Computed values

compound; symmetry; case; theory; remark; trap level E_t − E_v (-1/+2) [eV]; trap depth E_c − E_t (-1/+2) [eV]; trap level E_t − E_v (-2/-1) [eV]; trap depth E_c − E_t (-2/-1) [eV]
ordered ZnTe₀.₂₅Se₀.₇₅; P4̄3m; Va_Zn; HSE06 hybrid DFT; further charges may be stable; 0.30; 1.83; 0.84; 1.29